DFT results

compound	symmetry	theory	result
NaNpVCl₆	P-31c	r²SCAN+U	⟨V_Bader⟩(Na) 9.8 Å^3; ⟨V_Bader⟩(Np) 21.2 Å^3; ⟨V_Bader⟩(V) 11.5 Å^3; ⟨V_Bader⟩(Cl) 32.6 Å^3
Ti₂Pd₃Au₆	C2/m	r²SCAN	⟨V_Bader⟩(Ti) 9.7 Å^3; ⟨V_Bader⟩(Pd) 16.1 Å^3; ⟨V_Bader⟩(Au) 18.5 Å^3
AgAuZn	P6₃/mmc	r²SCAN	⟨V_Bader⟩(Ag) 16.3 Å^3; ⟨V_Bader⟩(Au) 20.8 Å^3; ⟨V_Bader⟩(Zn) 12.0 Å^3
NaScP₂O₇	P2₁/c	r²SCAN	⟨V_Bader⟩(Na) 8.8 Å^3; ⟨V_Bader⟩(Sc) 8.4 Å^3; ⟨V_Bader⟩(P) 2.8 Å^3; ⟨V_Bader⟩(O) 16.3 Å^3
CaY2F8	Cm	r²SCAN	⟨V_Bader⟩(Ca) 12.3 Å^3; ⟨V_Bader⟩(Y) 11.6 Å^3; ⟨V_Bader⟩(F) 13.2 Å^3
TiMnPt₂	Pmmm	r²SCAN	⟨V_Bader⟩(Ti) 9.5 Å^3; ⟨V_Bader⟩(Mn) 10.7 Å^3; ⟨V_Bader⟩(Pt) 19.8 Å^3
Sc₄O₄S₃	Amm2	r²SCAN	⟨V_Bader⟩(Sc) 9.1 Å^3; ⟨V_Bader⟩(O) 12.3 Å^3; ⟨V_Bader⟩(S) 23.3 Å^3
Y₄InSe₃	Cmmm	r²SCAN+rVV10	⟨V_Bader⟩(In) 38.1 Å^3; ⟨V_Bader⟩(Y) 16.6 Å^3; ⟨V_Bader⟩(Se) 32.4 Å^3
Fr2SeI4	I4/mmm	r²SCAN+rVV10	⟨V_Bader⟩(Fr) 44.6 Å^3; ⟨V_Bader⟩(Se) 30.5 Å^3; ⟨V_Bader⟩(I) 51.5 Å^3
Ca₂YInO	P4/mmm	r²SCAN	⟨V_Bader⟩(Ca) 14.3 Å^3; ⟨V_Bader⟩(Y) 18.8 Å^3; ⟨V_Bader⟩(In) 49.0 Å^3; ⟨V_Bader⟩(O) 15.1 Å^3
ScTiNiSi₂	C2/m	r²SCAN	⟨V_Bader⟩(Sc) 10.3 Å^3; ⟨V_Bader⟩(Ti) 11.6 Å^3; ⟨V_Bader⟩(Ni) 15.1 Å^3; ⟨V_Bader⟩(Si) 18.7 Å^3
KBeGaBr4	P21/m	r²SCAN+rVV10	⟨V_Bader⟩(K) 21.0 Å^3; ⟨V_Bader⟩(Be) 2.1 Å^3; ⟨V_Bader⟩(Ga) 26.3 Å^3; ⟨V_Bader⟩(Br) 37.8 Å^3
Zr₆Co₅Rh	Cmmm	r²SCAN	⟨V_Bader⟩(Zr) 14.3 Å^3; ⟨V_Bader⟩(Co) 18.4 Å^3; ⟨V_Bader⟩(Rh) 23.1 Å^3
NpSe	Fm-3m	r²SCAN+rVV10	⟨V_Bader⟩(Np) 22.6 Å^3; ⟨V_Bader⟩(Se) 28.3 Å^3
CaPt₂Al₂	I4/mmm	r²SCAN	⟨V_Bader⟩(Ca) 13.4 Å^3; ⟨V_Bader⟩(Pt) 33.4 Å^3; ⟨V_Bader⟩(Al) 6.6 Å^3
Ti₂NbGe₆	C222	r²SCAN	⟨V_Bader⟩(Ti) 10.6 Å^3; ⟨V_Bader⟩(Nb) 14.8 Å^3; ⟨V_Bader⟩(Ge) 17.8 Å^3
Y₃Au₂Zn₂Si₄	Immm	r²SCAN	⟨V_Bader⟩(Y) 16.1 Å^3; ⟨V_Bader⟩(Au) 21.2 Å^3; ⟨V_Bader⟩(Zn) 19.3 Å^3; ⟨V_Bader⟩(Si) 19.9 Å^3
barbosalite (Fe₃(PO₄)₂(OH)₂)	-	r²SCAN+U	⟨V_Bader⟩(Fe) 8.3 Å^3; ⟨V_Bader⟩(H) 1.8 Å^3; ⟨V_Bader⟩(P) 2.8 Å^3; ⟨V_Bader⟩(O) 14.5 Å^3
MgNiPuO6	C2/c	r²SCAN+U	⟨V_Bader⟩(Mg) 4.9 Å^3; ⟨V_Bader⟩(Ni) 7.5 Å^3; ⟨V_Bader⟩(Pu) 12.8 Å^3; ⟨V_Bader⟩(O) 12.7 Å^3
Fe₃Pd₁₂Ga	P4/mmm	r²SCAN	⟨V_Bader⟩(Fe) 10.8 Å^3; ⟨V_Bader⟩(Pd) 15.6 Å^3; ⟨V_Bader⟩(Ga) 12.0 Å^3
Hf3TiSi4	Pm	r²SCAN	⟨V_Bader⟩(Hf) 14.4 Å^3; ⟨V_Bader⟩(Ti) 11.1 Å^3; ⟨V_Bader⟩(Si) 19.2 Å^3
C₁₄H₁₂S₆	C2/c	r²SCAN+rVV10	⟨V_Bader⟩(C) 10.0 Å^3; ⟨V_Bader⟩(H) 6.8 Å^3; ⟨V_Bader⟩(S) 25.6 Å^3
Sc₄GaGeC₂	P-6m2	r²SCAN	⟨V_Bader⟩(Sc) 10.7 Å^3; ⟨V_Bader⟩(Ga) 29.8 Å^3; ⟨V_Bader⟩(Ge) 28.3 Å^3; ⟨V_Bader⟩(C) 17.4 Å^3
Mn₁₃Ge₂	P-1	r²SCAN	⟨V_Bader⟩(Mn) 14.1 Å^3; ⟨V_Bader⟩(Ge) 19.3 Å^3
Ba₂LaAg₅Se₆	C2/m	r²SCAN+rVV10	⟨V_Bader⟩(Ag) 20.9 Å^3; ⟨V_Bader⟩(Ba) 27.1 Å^3; ⟨V_Bader⟩(La) 21.7 Å^3; ⟨V_Bader⟩(Se) 30.5 Å^3
Ba₂CaAlGe₂	Ibam	r²SCAN	⟨V_Bader⟩(Ba) 33.8 Å^3; ⟨V_Bader⟩(Ca) 15.6 Å^3; ⟨V_Bader⟩(Al) 13.4 Å^3; ⟨V_Bader⟩(Ge) 43.0 Å^3
Ba₃AuIn₃Ge₂	P-62m	r²SCAN	⟨V_Bader⟩(Ba) 27.5 Å^3; ⟨V_Bader⟩(Au) 30.7 Å^3; ⟨V_Bader⟩(In) 28.1 Å^3; ⟨V_Bader⟩(Ge) 33.0 Å^3
ScMgRh₂Ga₂	P-3m1	r²SCAN	⟨V_Bader⟩(Sc) 11.2 Å^3; ⟨V_Bader⟩(Mg) 5.2 Å^3; ⟨V_Bader⟩(Rh) 22.8 Å^3; ⟨V_Bader⟩(Ga) 16.2 Å^3
ZrTa₂Ru₃	P4/mmm	r²SCAN	⟨V_Bader⟩(Zr) 14.2 Å^3; ⟨V_Bader⟩(Ta) 13.1 Å^3; ⟨V_Bader⟩(Ru) 19.3 Å^3
BaAg₂SiO₄	I-42m	r²SCAN	⟨V_Bader⟩(Ag) 18.3 Å^3; ⟨V_Bader⟩(Ba) 22.7 Å^3; ⟨V_Bader⟩(Si) 2.9 Å^3; ⟨V_Bader⟩(O) 13.8 Å^3
Ce₃Si₂	P4/mbm	r²SCAN	⟨V_Bader⟩(Ce) 25.1 Å^3; ⟨V_Bader⟩(Si) 26.8 Å^3
Mn₅Ti(PO₄)₆	P1	r²SCAN+U	⟨V_Bader⟩(Mn) 9.1 Å^3; ⟨V_Bader⟩(Ti) 6.7 Å^3; ⟨V_Bader⟩(P) 2.8 Å^3; ⟨V_Bader⟩(O) 15.2 Å^3